Simulation summary

| Formula | System | Functional | Remark | Result |
|---|---|---|---|---|
| 2H-MoTe2 (P63/mmc) with 6.25% of the Te atoms replaced by F (1.6×10²¹ cm⁻³) | bulk van der Waals crystal, ordered neutral dopants, lattice fixed at undoped-host r2SCAN+rVV10 values, 3m site, without spin-orbit coupling | r2SCAN on r2SCAN+rVV10 geometries | not checked against measurements; another form is close in energy, and other methods may prefer it | shift of the valence band maximum on doping, referenced to the host atomic cores -0.100 eV; spectral weight retained by the valence band edge 83 %; F character of the VBM 0.4 %; valence band edge spin splitting (minority minus majority) 0.044 eV; CBM shift upon doping, with host-core alignment 0.199 eV; Bloch character retained by the conduction band edge 51 % |
| ZnTe (F-43m) with a substitutional nitrogen concentration of 1.1×10²¹ cm⁻³ (6.25% of the tellurium sublattice) | neutral dopant repeated periodically, cell clamped at the dopant-free r2SCAN+rVV10 lattice, SO coupling ignored | TASK on r2SCAN geometries | not checked against measurements | shift of the valence band maximum on doping, referenced to the host atomic cores -0.029 eV; spectral weight retained by the valence band edge 89 %; N character of the VBM 2.7 %; CBM shift upon doping, with host-core alignment -0.659 eV; Bloch character retained by the conduction band edge 71 %; N character of the CBM 7.0 % |
| In-site-doped InSb (F-43m) with 2.3×10²⁰ Si atoms per cm³ (1.56% of that sublattice) | neutral dopant repeated periodically, cell clamped at the dopant-free r2SCAN+rVV10 lattice, SO coupling ignored | TASK on r2SCAN geometries | not checked against measurements | shift of the valence band maximum on doping, referenced to the host atomic cores -0.024 eV; spectral weight retained by the valence band edge 99 %; Si character of the VBM 0.1 %; CBM shift upon doping, with host-core alignment -0.095 eV; Bloch character retained by the conduction band edge 93 %; Si character of the CBM 2.1 % |
| InP (F-43m) with a substitutional arsenic concentration of 1.2×10²¹ cm⁻³ (6.25% of the phosphorus sublattice) | neutral dopant repeated periodically, cell clamped at the dopant-free r2SCAN+rVV10 lattice, SO coupling ignored | TASK on r2SCAN geometries | not checked against measurements | shift of the valence band maximum on doping, referenced to the host atomic cores 0.034 eV; spectral weight retained by the valence band edge 99 %; As character of the VBM 6.0 %; CBM shift upon doping, with host-core alignment -0.006 eV; Bloch character retained by the conduction band edge 100 %; As character of the CBM 2.8 % |
| In-site-doped InSb (F-43m) with 9.0×10²⁰ Mg atoms per cm³ (6.25% of that sublattice) | neutral dopant repeated periodically, cell clamped at the dopant-free r2SCAN+rVV10 lattice, SO coupling ignored | HSE06 on r2SCAN geometries | not checked against measurements | shift of the valence band maximum on doping, referenced to the host atomic cores 0.062 eV; spectral weight retained by the valence band edge 99 %; Mg character of the VBM 0.4 %; CBM shift upon doping, with host-core alignment 0.181 eV; Bloch character retained by the conduction band edge 96 %; Mg character of the CBM 0.8 % |
| BAs (F-43m) with a substitutional oxygen concentration of 1.1×10²¹ cm⁻³ (3.12% of the arsenic sublattice) | periodic impurities in the neutral charge state, lattice vectors from r2SCAN before doping, defect point group C_2v, SOC off | r2SCAN meta-GGA | not checked against measurements; another form is close in energy, and other methods may prefer it | shift of the valence band maximum on doping, referenced to the host atomic cores -0.101 eV; spectral weight retained by the valence band edge 74 %; O character of the VBM 2.5 %; valence band edge spin splitting (minority minus majority) -0.013 eV |
| γ-InSe (R3m) doped with Si on 3.12% of the In sites (5.3×10²⁰ cm⁻³) | bulk, supercell with neutral dopants, site next to 3 Se and 1 In in the upper (+z) half-layer, fixed undoped r2SCAN+rVV10 lattice, Wyckoff site symmetry 3m, spin-orbit coupling omitted | r2SCAN on r2SCAN+rVV10 geometries | not checked against measurements; another form is close in energy, and other methods may prefer it | shift of the valence band maximum on doping, referenced to the host atomic cores -0.047 eV; spectral weight retained by the valence band edge 97 %; Si character of the VBM 0.4 %; CBM shift upon doping, with host-core alignment -0.094 eV; Bloch character retained by the conduction band edge 96 %; Si character of the CBM 2.0 % |
| anatase TiO2 (I41/amd) containing 9.1×10²⁰ cm⁻³ substitutional Ge on Ti sites (3.12% site fraction) | regularly spaced neutral dopants, constrained to the pristine r2SCAN cell, no SO coupling | LAK on r2SCAN geometries | not checked against measurements | shift of the valence band maximum on doping, referenced to the host atomic cores 0.005 eV; spectral weight retained by the valence band edge 99 %; Ge character of the VBM 0.0 %; CBM shift upon doping, with host-core alignment 0.040 eV; Bloch character retained by the conduction band edge 94 %; Ge character of the CBM 0.0 % |
| Al:CdSe in the wurtzite (P6₃mc) structure at [Al] = 2.4×10²⁰ cm⁻³, i.e. 1.39% of the Cd sites | neutral dopant repeated periodically, cell clamped at the dopant-free r2SCAN+rVV10 lattice, SO coupling ignored | r2SCAN meta-GGA | not checked against measurements | shift of the valence band maximum on doping, referenced to the host atomic cores -0.027 eV; spectral weight retained by the valence band edge 97 %; Al character of the VBM 0.0 %; CBM shift upon doping, with host-core alignment -0.034 eV; Bloch character retained by the conduction band edge 99 %; Al character of the CBM 0.7 % |
| SnO2:Pb (P42/mnm, 2.08% of Sn sites, [Pb] = 5.7×10²⁰ cm⁻³) | regularly spaced neutral dopants, constrained to the pristine r2SCAN cell, no SO coupling | TASK on r2SCAN geometries | not checked against measurements | shift of the valence band maximum on doping, referenced to the host atomic cores -0.006 eV; spectral weight retained by the valence band edge 100 %; Pb character of the VBM 0.0 %; CBM shift upon doping, with host-core alignment -0.110 eV; Bloch character retained by the conduction band edge 95 %; Pb character of the CBM 7.1 % |
| MoSe2 (2H polytype, P63/mmc) containing 3.2×10²⁰ O atoms per cm³ on 1% of its Se lattice sites | non-SOC calculation, bulk layered phase, ordered array of charge-neutral dopants, undoped lattice constants from r2SCAN+rVV10 | LAK on r2SCAN+rVV10 geometries | not checked against measurements | shift of the valence band maximum on doping, referenced to the host atomic cores 0.020 eV; spectral weight retained by the valence band edge 98 %; O character of the VBM 0.7 %; CBM shift upon doping, with host-core alignment 0.015 eV; Bloch character retained by the conduction band edge 96 %; O character of the CBM 0.1 % |
| Ce_Zn-doped Zn2SnO4 (P4122) at 12.5% site fraction, 3.1×10²¹ Ce/cm³ | ordered neutral dopants, site CN = 4 (O neighbors), undoped-host lattice (r2SCAN), w/o SOC | LAK on r2SCAN geometries | not checked against measurements | shift of the valence band maximum on doping, referenced to the host atomic cores -0.109 eV; spectral weight retained by the valence band edge 84 %; Ce character of the VBM 0.5 %; valence band edge spin splitting (minority minus majority) 0.000 eV; CBM shift upon doping, with host-core alignment 0.088 eV; Bloch character retained by the conduction band edge 84 % |
| AlSb (F-43m) with a substitutional carbon concentration of 1.1×10²¹ cm⁻³ (6.25% of the aluminum sublattice) | neutral dopant repeated periodically, cell clamped at the dopant-free r2SCAN+rVV10 lattice, SO coupling ignored | r2SCAN meta-GGA | not checked against measurements | shift of the valence band maximum on doping, referenced to the host atomic cores 0.018 eV; spectral weight retained by the valence band edge 94 %; C character of the VBM 1.2 %; valence band edge spin splitting (minority minus majority) 0.013 eV; CBM shift upon doping, with host-core alignment 0.003 eV; Bloch character retained by the conduction band edge 82 % |
| Sb-site-doped InSb (F-43m) with 2.3×10²⁰ S atoms per cm³ (1.56% of that sublattice) | neutral dopant repeated periodically, cell clamped at the dopant-free r2SCAN+rVV10 lattice, SO coupling ignored | r2SCAN meta-GGA | not checked against measurements | shift of the valence band maximum on doping, referenced to the host atomic cores -0.032 eV; spectral weight retained by the valence band edge 97 %; S character of the VBM 0.4 %; CBM shift upon doping, with host-core alignment -0.133 eV; Bloch character retained by the conduction band edge 88 %; S character of the CBM 1.4 % |
| AlN:Ge (P6_3mc, N_Ge = 6.7×10²⁰ cm⁻³, substitutional on 1.39% of the Al sublattice) | regularly spaced neutral dopants, constrained to the pristine r2SCAN cell, no SO coupling | LAK on r2SCAN geometries | not checked against measurements | shift of the valence band maximum on doping, referenced to the host atomic cores -0.003 eV; spectral weight retained by the valence band edge 98 %; Ge character of the VBM 0.4 %; valence band edge spin splitting (minority minus majority) 0.018 eV |
| GaAlAs2 (P-4m2) with Te on 3.12% of the As sites (6.8×10²⁰ cm⁻³) | ordered alloy, periodic array of neutral dopants, at the undoped r2SCAN lattice, no spin-orbit coupling | LAK on r2SCAN geometries | not checked against measurements | shift of the valence band maximum on doping, referenced to the host atomic cores -0.051 eV; spectral weight retained by the valence band edge 100 %; Te character of the VBM 2.7 %; CBM shift upon doping, with host-core alignment -0.049 eV; Bloch character retained by the conduction band edge 99 %; Te character of the CBM 1.9 % |
| cubic BN (F-43m) with Ge on 1.56% of the B sites (1.3×10²¹ cm⁻³) | periodic array of neutral dopants, at the undoped r2SCAN lattice, no spin-orbit coupling | LAK on r2SCAN geometries | not checked against measurements | shift of the valence band maximum on doping, referenced to the host atomic cores -0.037 eV; spectral weight retained by the valence band edge 99 %; Ge character of the VBM 0.3 %; CBM shift upon doping, with host-core alignment -0.151 eV; Bloch character retained by the conduction band edge 98 %; Ge character of the CBM 6.2 % |
| As-site-doped InAs (F-43m) with 2.8×10²⁰ Sb atoms per cm³ (1.56% of that sublattice) | neutral dopant repeated periodically, cell clamped at the dopant-free r2SCAN+rVV10 lattice, SO coupling ignored | r2SCAN meta-GGA | not checked against measurements | shift of the valence band maximum on doping, referenced to the host atomic cores 0.018 eV; spectral weight retained by the valence band edge 99 %; Sb character of the VBM 3.3 %; CBM shift upon doping, with host-core alignment 0.022 eV; Bloch character retained by the conduction band edge 99 %; Sb character of the CBM 0.6 % |
| GaSb (F-43m) with Y on 3.12% of the Ga sites (5.5×10²⁰ cm⁻³) | periodic array of neutral dopants, at the undoped r2SCAN+rVV10 lattice, site symmetry 3m, no spin-orbit coupling | r2SCAN meta-GGA | not checked against measurements; another form is close in energy, and other methods may prefer it | shift of the valence band maximum on doping, referenced to the host atomic cores 0.070 eV; spectral weight retained by the valence band edge 90 %; Y character of the VBM 1.8 %; CBM shift upon doping, with host-core alignment 0.062 eV; Bloch character retained by the conduction band edge 85 %; Y character of the CBM 0.5 % |
| Ge-site-doped SiGe (F-43m) with 7.3×10²⁰ O atoms per cm³ (3.12% of that sublattice) | ordered alloy, periodic array of neutral dopants, at the undoped r2SCAN lattice, site symmetry mm2, no spin-orbit coupling | TASK on r2SCAN geometries | not checked against measurements | shift of the valence band maximum on doping, referenced to the host atomic cores -0.118 eV; spectral weight retained by the valence band edge 78 %; O character of the VBM 0.9 %; CBM shift upon doping, with host-core alignment -0.030 eV; Bloch character retained by the conduction band edge 77 %; O character of the CBM 2.5 % |
| Pmc21 MgZnO2 doped with 1.3×10^21 cm^-3 Si on Mg sites (6.25% substitution) | ordered alloy, neutral dopants in a periodic supercell, undoped r2SCAN lattice parameters, without SOC | HSE06 on r2SCAN geometries | not checked against measurements | shift of the valence band maximum on doping, referenced to the host atomic cores -0.071 eV; spectral weight retained by the valence band edge 87 %; Si character of the VBM 0.1 %; CBM shift upon doping, with host-core alignment -0.428 eV; Bloch character retained by the conduction band edge 96 %; Si character of the CBM 1.4 % |
| zinc-blende SiC (3C, F-43m) with 3.12% Pb substitution on the Si sublattice (1.5×10²¹ dopants/cm³) | regularly spaced neutral dopants, constrained to the pristine r2SCAN cell, no SO coupling | TASK on r2SCAN geometries | not checked against measurements | shift of the valence band maximum on doping, referenced to the host atomic cores 0.058 eV; spectral weight retained by the valence band edge 86 %; Pb character of the VBM 4.4 %; CBM shift upon doping, with host-core alignment 0.074 eV; Bloch character retained by the conduction band edge 96 %; Pb character of the CBM 3.3 % |
| InP (F-43m) with Sb on 6.25% of the P sites (1.2×10²¹ cm⁻³) | periodic array of neutral dopants, at the undoped r2SCAN+rVV10 lattice, no spin-orbit coupling | TASK on r2SCAN geometries | not checked against measurements | shift of the valence band maximum on doping, referenced to the host atomic cores 0.135 eV; spectral weight retained by the valence band edge 92 %; Sb character of the VBM 13 %; CBM shift upon doping, with host-core alignment 0.055 eV; Bloch character retained by the conduction band edge 93 %; Sb character of the CBM 1.7 % |
| In-site-doped InSb (F-43m) with 9.0×10²⁰ Cd atoms per cm³ (6.25% of that sublattice) | neutral dopant repeated periodically, cell clamped at the dopant-free r2SCAN+rVV10 lattice, SO coupling ignored | HSE06 on r2SCAN geometries | not checked against measurements | shift of the valence band maximum on doping, referenced to the host atomic cores 0.109 eV; spectral weight retained by the valence band edge 98 %; Cd character of the VBM 1.8 %; CBM shift upon doping, with host-core alignment 0.117 eV; Bloch character retained by the conduction band edge 98 %; Cd character of the CBM 2.1 % |